Calculated properties

Q: What does r²SCAN on HSE06 geometries give for As(O) in zinc(II) oxide (charge 0, spin 1/2, about Cs symmetry, nucleus: O with 4 Zn at 1.97 to 1.99 Å, 3.33 Å from the atom with the most spin, mean of 2 alike)?
A: The nuclear quadrupole coupling constant of ¹⁷O is -0.72 MHz and the integrated spin magnetization in the atom's Voronoi volume is 0.036 electrons.

Q: What does ωB97M-V//ωB97X-D3(BJ) give for the process AsF₂Cl(g) + e⁻ → AsFCl(g) + F⁺(g) + 2e⁻ (remark: not checked against measurements)?
A: The 0 K thermochemical threshold energy is 22.16 eV.

Q: What does rev-vdW-DF2 give for Ta(110) with one Ta atom 4.6 Å below the surface replaced by Co (remark: this method missed its lab check on pure metals; a lower magnetic state may have been missed)?
A: The Co-for-Ta replacement energy (reference states: ferromagnetic solid for Co, elemental solid for Ta) is -0.08 eV.

Task: estimate the RPBE on r²SCAN geometries result for Li on Ru's site in Ru (P63/mmc) (remark: not checked against measurements).
Answer: dissolution energy of Li, referenced to bulk Li 0.96 eV

Q: What does r²SCAN on a learned potential's geometries give for an additional F atom in a-Ti₃₅Al₁₅N₅₀ (mean of the model structures) (remark: a learned potential made the glass; too high, as those sites weren't relaxed in DFT)?
A: The median energy of its other sites above the most stable is 2.07 eV.

Task: estimate the rev-vdW-DF2 result for SiH on CoSi(100) with mixed Co/Si termination (slab area 1.17 × 10⁻¹⁴ cm² per cell) (remark: not checked against measurements; at best metastable in rev-vdW-DF2).
Answer: average formation energy per adsorbate at a coverage of 11.1 nm⁻², relative to gas-phase SiH₄ and H₂ -0.60 eV

Q: What does r²SCAN+rVV10 give for Al,Ta-codoped polar orthorhombic ZrO₂ (Pca2₁) with 6.25% Al and 6.25% Ta on the cation sites ((001) film, -2% biaxial strain, one Zr₂₈Al₂Ta₂O₆₄ SQS)?
A: The effective coordination number around Al is 5.3, the average first-shell bond length of Al is 1.921 Å, the effective coordination number around Zr is 6.7, the average first-shell bond length of Zr is 2.127 Å, the effective coordination number around Ta is 6.6 and the average first-shell bond length of Ta is 2.030 Å.

Task: estimate the r²SCAN on r²SCAN+rVV10 geometries result for a Cl atom (in Cl3Ge; bonded to Ge, and to Al of the surface) of reacted GeCl4 (split into Cl3Ge (on Al and O) and Cl (on Al)) on Al₂O₃(0001) (α phase, clean surface) (θ = 0.73 nm⁻²) (remark: other products may be lower).
Answer: initial-state Bader charge of Cl (no core hole) -0.57 e, Bader charge on core-ionised Cl, counting the hole's positive charge 0.07 e and adsorbate Bader electron gain in the core-hole state (overstates charge transfer) 0.20

Task: estimate the ωB97X-D3(BJ) result for the gas-phase reaction MoF6 + Si(NH2)4 → Mo(NH2)F5 + SiF(NH2)3 (second reactant: a molecular model of an amino group; surface modeled: silicon nitride).
Answer: new Mo–N bond length in the first product 1.91 Å, Mayer bond index for the Mo-N bond formed in the first product 1.37, q_Mo (Hirshfeld, product 1) 1.07 e, r(Si–F) for the bond formed in the second product 1.61 Å, Mayer's bond order for the new silicon-fluorine bond in the second-listed product 1.09 and Hirshfeld charge on Si in the second product 0.50 e

Task: estimate the vdW-DF2 result for TiCl₄ over Mo(110) half covered by a (2×1) O adlayer in threefold hollows (coverage 0.89 per nm², reacted: split into TiCl2 (on Mo and O) and 2 × Cl (on Mo), 2 Ti-Cl bonds opened) (remark: not checked against measurements; other products may be lower).
Answer: adsorption energy of the reacted state relative to the gas-phase molecule (negative if exothermic) -1.77 eV

Task: estimate the HSE06 (relaxed in HSE06) result for a peroxide defect formed by hole self-trapping (charge state +2) in amorphous In-Ga-Zn-O (In:Ga:Zn = 10:1:1) (on atoms within a few Å of an O site at the VBM, initially bonded to Zn (1.91 Å), In (2.09 Å) and In (2.11 Å)) (remark: a learned potential made the glass; not checked against measurements, and a related check on crystals missed; one site in one model; a lower form of another sort isn't counted).
Answer: effective correlation energy U -0.76 eV

Task: estimate the r²SCAN+rVV10 on rescaled rev-vdW-DF2 geometries result for C* on W(110) (most favorable site, 1.8 C atoms nm⁻²) (remark: the same calculation in rev-vdW-DF2 missed its lab check on pure metals).
Answer: E_ad for CH₄(g) → C(ad) + 2 H₂(g) (E_ad < 0 exothermic) 0.93 eV

Task: estimate the scalar-relativistic Hartree-Fock result for a neutral Cu atom interacting with a neutral Kr atom in vacuum (most stable electronic state found, E = 0 for the dissociated atoms) (remark: not checked against measurements).
Answer: pair potential V(r) at r = 1.2 Å 45.99 eV, pair potential V(r) at r = 1.3 Å 30.37 eV, pair potential V(r) at r = 1.4 Å 20.21 eV, pair potential V(r) at r = 1.5 Å 13.55 eV, pair potential V(r) at r = 1.6 Å 9.167 eV and pair potential V(r) at r = 1.8 Å 4.401 eV

Q: What does HSE06 on r²SCAN geometries give for an In atom (bonded to 7 O; 2.68 Å from the defect) at interstitial H (charge -1; as a hydroxyl; nearest metals In at 2.4 Å, In at 2.6 Å, In at 2.7 Å, In at 2.8 Å and Ga at 3.1 Å) in a-In-Ga-O (cation ratio In:Ga = 2:1) (remark: such values missed their lab check, which had only other elements; a learned potential made the glass; metals trap two of the electrons, and in HSE06 such forms are almost never as stable as charge +1; the sign means little, as η is near 1)?
A: The ¹¹⁵In nuclear quadrupole coupling constant (C_Q) is -302 MHz.

Task: estimate the r²SCAN+rVV10 result for fluorinated m-HfO₂(001) [7.6 bridging F nm⁻², 0.9 O nm⁻² → 2 F each] (periodic surface cell, 1.05 nm² in area) (remark: a rebuilt layer, which a real surface needn't reach; the starting surface has a lower form).
Answer: initial-state mean Bader charge of the surface hafnium atoms that go on to bond 1 added F 2.73 e, mean QTAIM (Bader) atomic charge of surface Hf in the modified surface, 1 added F attached 2.79 e, mean bond distance ⟨r⟩ before surface treatment for the surviving backbonds to F and O of a surface Hf atom to which the treatment attaches 1 new F 2.125 Å and mean back-bond length after the modification step for surface hafnium bearing 1 added F (intact bonds to fluorine and oxygen only) 2.122 Å

Task: estimate the r2SCAN result for CaCo₂Si₂ (I4/mmm) (r2SCAN lattice parameters and atomic positions).
Answer: ρ₀λ product along a (constant mean free path approximation) 18.8 ×10⁻¹⁶ Ω m², c-axis ρ₀λ figure of merit in the constant-mean-free-path approximation 12.7 ×10⁻¹⁶ Ω m² and resistivity times electron mean free path (same λ for all states, from the directional mean of the conductivity) 16.2 ×10⁻¹⁶ Ω m²